[PBE0-D3(BJ)//ωB97X-D3(BJ)] gaseous HfCpBr⁻, doublet, anion of: bromo(cyclopentadienyl)hafnium: ΔE_el(doublet → quartet) = 0.08 eV
[a collision-limit estimate on ωB97M(2)//PBE0-D3(BJ)] gas-phase reaction SiH2(NMe3) → SiH2 + NMe3 (remark: not checked against measurements): maximum possible log10 k∞ at 200 °C, k∞ in s⁻¹ = 2.2, maximum possible log10 k∞ at 300 °C, k∞ in s⁻¹ = 4.9, maximum possible log10 k∞ at 400 °C, k∞ in s⁻¹ = 6.8
[rev-vdW-DF2] reaction Ru(PhEt)(chd)* → Ru(cyclo[CH2CHCHCHCHCH])(PhEt)* + H* on Ru(0001) precovered with 5.0 H per nm², 1.59 nm² cell, PhEt: ethylbenzene, chd: 1,3-cyclohexadiene (remark: this method missed its lab check on clean surfaces' barriers; the search may have missed a lower arrangement of the layer): E_a from the adsorbed reactant = 1.21 eV, TS energy shift, covered minus clean surface, gas-referenced = 0.11 eV
[r2SCAN+rVV10] bare Co(0001), reaction Hf(NMe2)4 → C8H23HfN4* + H* (by C-H scission; Hf(NMe2)4 = tetrakis(dimethylamido)hafnium) at a full inhibitor layer of bis(dimethylamino)dimethylsilane (bound by SiMe2(NMe2)2 → SiC6H17N2* + ½ H2; 0.7 per nm²), 1.47 nm² cell (remark: not checked against measurements): transition-state energy relative to the separated reactants = -0.35 eV, energy barrier with respect to the adsorbed state = 1.53 eV, ΔE, separated reactants → adsorbed products = -1.83 eV
[r2SCAN] A-La2O3, O_i–O_i complex, in its lowest form at each charge (remark: not checked against measurements): (2-/4-) thermodynamic transition level above the valence band edge = 1.25 eV, dε(-2/-4)/dP, referenced to the VBM = 24 meV/GPa, ∂(E_CBM − ε(-2/-4))/∂P = -22 meV/GPa
[ωB97M-V/SMD//B3LYP-D4] wet-chemical oxidation of the Ge-Ge bond in a GeF3-GeH3 cluster representing germanium by aqueous PAA (peracetic acid), 3 further explicit waters, etchant at 1 mol/L, multistep oxidation (remark: this method missed its lab check; in ωB97M-V/SMD it lies below a neighboring minimum, so is no barrier from that side): Gibbs free energy of the second transition state (H transfer) relative to the separated reactants at 25 °C = 11.0 kJ/mol
[HSE06] α-quartz SiO2, As_Si–H_i complex, net spin 1 μB at charge -1 and 0 μB at charge -2, in a metastable form at charge -1 (remark: one charge is never the lowest (negative U); the pair isn't bound at some charges): ΔQ in the one-dimensional configuration coordinate diagram (-1/-2) = 4.53 amu^½ Å, largest single-atom relaxation between charge states -1 and -2 = 0.56 Å
[HSE06 (relaxed in HSE06)] fluorine substituting for oxygen in amorphous InGaZnO4 with a low density of 5.53 g/cm³, at an O site originally bonded to Ga at 1.87 Å, In at 2.11 Å, In at 2.24 Å, In at 2.42 Å, Fermi level at the conduction band minimum, against ½F2 and ½O2 (remark: a learned potential made the glass; not checked against measurements; one site in one model; includes a lasting rearrangement of the glass): energy of formation for charge state +1 = -0.80 eV, energy of formation for charge state -1 = 1.01 eV
[PBE0-D3(BJ)//ωB97X-D3(BJ)] gas-phase ion-pair formation e⁻ + SnH3(OMe) → SnH2(OMe)⁺ + H⁻ + e⁻ (remark: not checked against measurements): thermochemical threshold at 0 K = 9.75 eV
[r2SCAN+rVV10] Cu at the Ru(0001)/bilayer graphene coincidence interface, substituting on the most open Ru site, one solute atom per 0.82 nm², matched at 13:16 surface cells, rotated by 13.9°, graphene strained by -1% and -1% (remark: not checked against measurements; an idealized interface, with no sites tried inside the graphene): segregation energy ΔE_seg from a bulk Ru substitutional site (negative if bound) = -1.01 eV
[r2SCAN+rVV10] α-AlF3(01-12) with an added AlF3 monomer, ligand transfer F* + Hacac → acac* + HF, which hands acac to the added Al atom (originally bonded to 5 F), 1.92 nm² cell (remark: this method missed its lab check on barriers; a higher saddle may lie on the way; a lower path may exist; the barrier may be largely the molecule's release from another site; the saddle may be that of another motion): reaction barrier with respect to the adsorbed reactant = 1.88 eV, transition-state energy relative to the separated reactants = -0.45 eV, reverse barrier from the adsorbed products = 1.09 eV, E_a,overall (largest rise from any state to a later one, incl. desorption) = 1.88 eV
[transition-state theory on r2SCAN+rVV10] β-Si3N4(0001) with 6.0 Cl and 6.0 NH per nm², reaction aniline → NHPh* + H* (by N-H scission, opening one of the surface's Si-N bonds), 1.50 nm² cell, gas at 10 Pa (remark: this method missed its lab check on sticking probabilities; a higher saddle may lie on the way; with estimated vibrations): base-10 logarithm of the Arrhenius A factor for reaction from the adsorbed precursor state in s⁻¹ at 250 °C = 10.6, log10 of the rate constant from the adsorbed state in s⁻¹ at 250 °C = -15.6